Calculated properties

gallium zinc oxide (amorphous, 5 Ga per 1 Zn), Ga atom (bonded to 4 O; 3.01 Å from the defect) at an O vacancy holding one H (charge +1; as H on metal; the missing O was bonded to 3 Ga; nearest metals Ga at 1.6 Å, Ga at 1.9 Å, Ga at 3.0 Å, Ga at 3.2 Å and Ga at 3.6 Å)
functional: r2SCAN meta-GGA
remark: not checked against measurements; a learned potential made the glass; includes a lasting rearrangement of the glass; without the cell's charged background, about 0.2 eV higher per unit of positive charge; with the core hole its sign may differ
initial-state chemical shift of the Ga 1s binding energy from its mean in the defect-free film: 0.89 eV
change in the atom's initial-state Ga 1s binding energy on introducing the defect: 0.27 eV